{"compound": "borosilicate glass with a 4:15 molar ratio of boron to silicon (model composition Si30B8O72)", "system": "reaction Si-O + HF → Si-F + H-O of one molecule with one Si-O bond, attack at Si 4-fold coordinated by O, leaving O linked to 1 B and 1 Si with a 137° bond angle, one 1.63 Å bond chosen for low product energy", "method": "transition-state theory on r2SCAN+rVV10", "remark": "not checked against measurements; the glass is a bond-switching model; no tunnelling or back reaction", "log10(A/s⁻¹) at 900 °C (ZPE term included in A)": 12.7}
{"compound": "BPSG with an atomic ratio B:P:Si = 3:2:14 (modeled as Si28B6P4O75)", "system": "reaction B-O + HF → B-F + H-O of one molecule with one B-O bond, attack on B in one BO3 unit, breaking a representative 1.36 Å bond to the O that bridges 1 B and 1 Si at 124°", "method": "transition-state theory on r2SCAN+rVV10", "remark": "not checked against measurements; the glass is a bond-switching model; the attacked bond doesn't fully break; no tunnelling or back reaction", "log10(A/s⁻¹) at 25 °C (ZPE term included in A)": 13.2, "log10 of the rate constant in s⁻¹ from the pre-reaction complex at 400 °C": 3.0, "log10(r/s⁻¹) for the per-bond rate r at 400 °C and an equilibrium gas pressure of 1 bar": -0.4, "log10(A/s⁻¹) at 400 °C (ZPE term included in A)": 12.4, "log10 of the rate constant in s⁻¹ from the pre-reaction complex at 900 °C": 6.7, "log10(r/s⁻¹) for the per-bond rate r at 900 °C and an equilibrium gas pressure of 1 bar": 2.2}
{"compound": "SiOCN glass (H atomic fraction 11%, model stoichiometry Si40O40N18C10H14)", "system": "reaction Si-C + H2O → Si-OH + H-C of one molecule with one Si-C bond, single representative site, bond length 1.88 Å, nearest neighbors 2 O, 1 N and 1 C for the attacked Si and 2 H and 2 Si for the leaving C, whose other bonds lie at 106°, 106° and 129° to the breaking bond", "method": "transition-state theory on r2SCAN+rVV10", "remark": "not checked against measurements; the glass is a bond-switching model; no tunnelling or back reaction", "log10(A/s⁻¹) at 25 °C (ZPE term included in A)": 13.7, "log10 of the rate constant in s⁻¹ from the pre-reaction complex at 400 °C": -3.1, "log10(r/s⁻¹) for the per-bond rate r at 400 °C and an equilibrium gas pressure of 1 bar": -7.3, "log10(A/s⁻¹) at 400 °C (ZPE term included in A)": 12.4, "log10 of the rate constant in s⁻¹ from the pre-reaction complex at 900 °C": 3.1, "log10(r/s⁻¹) for the per-bond rate r at 900 °C and an equilibrium gas pressure of 1 bar": -2.0}
{"compound": "amorphous SiBCN with 8% H (modelled as Si28B24N54C8H10)", "system": "reaction B-C + HF → B-F + H-C of one molecule with one B-C bond, at one 1.59 Å bond picked for a low transition state, with the attacked B bonded to 2 N and 1 C, and the leaving C to 3 B and 1 Si at angles of 99°, 116° and 126° to the bond", "method": "transition-state theory on r2SCAN+rVV10", "remark": "not checked against measurements; the glass is a bond-switching model; no tunnelling or back reaction", "log10(A/s⁻¹) at 25 °C (ZPE term included in A)": 13.9, "log10(A/s⁻¹) at 400 °C (ZPE term included in A)": 12.9, "log10(A/s⁻¹) at 900 °C (ZPE term included in A)": 12.6}
{"compound": "GeS2 (amorphous)", "system": "reaction Ge-S + HF → Ge-F + H-S of one molecule with one Ge-S bond, representative scissile bond of 2.27 Å, attacked Ge center 4-fold coordinated by S, departing S 2-fold by Ge with a bond angle of 82°", "method": "transition-state theory on r2SCAN+rVV10", "remark": "not checked against measurements; a learned potential made the glass; no tunnelling or back reaction", "log10(A/s⁻¹) at 900 °C (ZPE term included in A)": 13.1}
{"compound": "silicon-rich amorphous SiN:H network in which H makes up 13% of the atoms (Si52N56H16 cell)", "system": "reaction Si-N + H2 → Si-H + H-N of one molecule with one Si-N bond, at one 1.79 Å bond picked for a low product, with the attacked Si bonded to 3 N and 1 Si, and the leaving N to 3 Si at angles of 111° and 128° to the bond", "method": "transition-state theory on r2SCAN+rVV10", "remark": "not checked against measurements; the glass is a bond-switching model; no tunnelling or back reaction", "log10(A/s⁻¹) at 900 °C (ZPE term included in A)": 12.2}
{"compound": "amorphous organosilicate dielectric (SiCOH) with a CH2 bridge fraction of 0.25 (model composition Si32C16O48H32)", "system": "reaction Si-O + HF → Si-F + H-O of one molecule with one Si-O bond, representative scissile bond of 1.63 Å, attacked Si center 4-fold coordinated by O, departing O 2-fold by Si with a bond angle of 128°", "method": "transition-state theory on r2SCAN+rVV10", "remark": "not checked against measurements; the glass is a bond-switching model; no tunnelling or back reaction", "log10(A/s⁻¹) at 25 °C (ZPE term included in A)": 13.1, "log10 of the rate constant in s⁻¹ from the pre-reaction complex at 400 °C": 0.9, "log10(r/s⁻¹) for the per-bond rate r at 400 °C and an equilibrium gas pressure of 1 bar": -2.9, "log10(A/s⁻¹) at 400 °C (ZPE term included in A)": 12.5, "log10 of the rate constant in s⁻¹ from the pre-reaction complex at 900 °C": 5.6, "log10(r/s⁻¹) for the per-bond rate r at 900 °C and an equilibrium gas pressure of 1 bar": 0.7}
{"compound": "Si22C22O33H66 supercell representing low-k OSG (SiCOH) with one terminal methyl per Si", "system": "reaction Si-O + HBr → Si-Br + H-O of one molecule with one Si-O bond, representative scissile bond of 1.63 Å, attacked Si center bearing 3 O and 1 C, departing O 2-fold coordinated by Si with a bond angle of 130°", "method": "transition-state theory on r2SCAN+rVV10", "remark": "not checked against measurements; the glass is a bond-switching model; rough, as the saddle's unstable mode wasn't resolved; no tunnelling or back reaction", "log10(A/s⁻¹) at 900 °C (ZPE term included in A)": 11.8}
{"compound": "hydrogenated amorphous silicon carbonitride (SiCN:H) with 39% H (modelled as Si36N22C28H54)", "system": "reaction Si-H + H2S → Si-SH + H2 of one molecule with one Si-H bond, at one 1.49 Å bond picked as typical, with the attacked Si bonded to H at 1.49, N at 1.73, N at 1.78 and C at 1.95 Å, and the leaving H to 1 Si", "method": "transition-state theory on r2SCAN+rVV10", "remark": "not checked against measurements; the glass is a bond-switching model; no tunnelling or back reaction", "log10(A/s⁻¹) at 900 °C (ZPE term included in A)": 11.4}
{"compound": "porous low-k organosilicate glass (SiCOH) with two methyl groups per three Si atoms (simulated as Si27C18O45H54)", "system": "reaction Si-O + HF → Si-F + H-O of one molecule with one Si-O bond, representative scissile bond of 1.62 Å, attacked Si center bearing 3 O and 1 C, departing O 2-fold coordinated by Si with a bond angle of 139°", "method": "transition-state theory on r2SCAN+rVV10", "remark": "not checked against measurements; the glass is a bond-switching model; the highest of 2 saddles; rough, as the saddle's unstable mode wasn't resolved; no tunnelling or back reaction", "log10(A/s⁻¹) at 900 °C (ZPE term included in A)": 11.7}
{"compound": "a-BN with sp² hybridization", "system": "reaction B-N + H2 → B-H + H-N of one molecule with one B-N bond, representative scissile bond of 1.46 Å, attacked B center 3-fold coordinated by N, departing N 3-fold by B, angled 119° and 129° from that bond", "method": "transition-state theory on r2SCAN+rVV10", "remark": "not checked against measurements; the glass is a bond-switching model; the attacked bond doesn't fully break; no tunnelling or back reaction", "log10(A/s⁻¹) at 25 °C (ZPE term included in A)": 9.4, "log10 of the rate constant in s⁻¹ from the pre-reaction complex at 400 °C": -6.3, "log10(r/s⁻¹) for the per-bond rate r at 400 °C and an equilibrium gas pressure of 1 bar": -8.4, "log10(A/s⁻¹) at 400 °C (ZPE term included in A)": 9.3, "log10 of the rate constant in s⁻¹ from the pre-reaction complex at 900 °C": 0.1, "log10(r/s⁻¹) for the per-bond rate r at 900 °C and an equilibrium gas pressure of 1 bar": -2.1}
{"compound": "hydrogenated amorphous silicon carbide (SiC:H) with 42% H (modelled as Si40C44H60)", "system": "reaction Si-Si + HF → Si-F + H-Si of one molecule with one Si-Si bond, at one 2.48 Å bond picked as typical, with the attacked Si bonded to 3 C and 1 Si, and the leaving Si to 3 C and 1 Si at angles of 99°, 107° and 110° to the bond", "method": "transition-state theory on r2SCAN+rVV10", "remark": "not checked against measurements; the glass is a bond-switching model; other bonds change too; the highest of 2 saddles; no tunnelling or back reaction", "log10(A/s⁻¹) at 900 °C (ZPE term included in A)": 12.3}
{"compound": "GeO2 (amorphous)", "system": "reaction Ge-O + H2 → Ge-H + H-O of one molecule with one Ge-O bond, representative scissile bond of 1.75 Å, attacked Ge center 4-fold coordinated by O, departing O 2-fold by Ge with a bond angle of 132°", "method": "transition-state theory on r2SCAN+rVV10", "remark": "not checked against measurements; a learned potential made the glass; reducing the cations instead may be far more favourable; no tunnelling or back reaction", "log10(A/s⁻¹) at 900 °C (ZPE term included in A)": 9.7}
{"compound": "CaMgSi2O6 (amorphous)", "system": "reaction Ca-O + H2O → Ca-OH + H-O of one molecule with one Ca-O bond, at one 2.45 Å bond picked for a low transition state and for a low product, with the attacked Ca bonded to 5 O, and the leaving O to 1 Si, 1 Mg and 1 Ca at angles of 98° and 137° to the bond", "method": "transition-state theory on r2SCAN+rVV10", "remark": "not checked against measurements; a learned potential made the glass; other bonds change too; rough, as the saddle's unstable mode wasn't resolved; no tunnelling or back reaction", "log10(A/s⁻¹) at 25 °C (ZPE term included in A)": 13.1, "log10(A/s⁻¹) at 400 °C (ZPE term included in A)": 12.9, "log10(A/s⁻¹) at 900 °C (ZPE term included in A)": 12.9}
{"compound": "carbon-doped oxide (SiCOH) with one CH3 for every three Si (amorphous Si30C10O55H30 model)", "system": "reaction Si-O + H2O → Si-OH + H-O of one molecule with one Si-O bond, for a single site chosen for its low-energy product, bond length 1.63 Å, the Si under attack bound to 3 O and 1 C and the departing O to 2 Si at 151° to that bond", "method": "transition-state theory on r2SCAN+rVV10", "remark": "not checked against measurements; the glass is a bond-switching model; no tunnelling or back reaction", "log10(A/s⁻¹) at 900 °C (ZPE term included in A)": 13.1}
{"compound": "Si3N4 (amorphous)", "system": "reaction Si-N + H2S → Si-SH + H-N of one molecule with one Si-N bond, representative scissile bond of 1.74 Å, attacked Si center 4-fold coordinated by N, departing N 3-fold by Si, angled 109° and 130° from that bond", "method": "transition-state theory on r2SCAN+rVV10", "remark": "not checked against measurements; a learned potential made the glass; other bonds change too; includes the molecule's move from another atom, where it may react more easily; the attacked bond doesn't fully break; no tunnelling or back reaction", "log10(A/s⁻¹) at 25 °C (ZPE term included in A)": 15.4, "log10 of the rate constant in s⁻¹ from the pre-reaction complex at 400 °C": 7.4, "log10(A/s⁻¹) at 400 °C (ZPE term included in A)": 14.3, "log10 of the rate constant in s⁻¹ from the pre-reaction complex at 900 °C": 10.0, "log10(A/s⁻¹) at 900 °C (ZPE term included in A)": 13.9}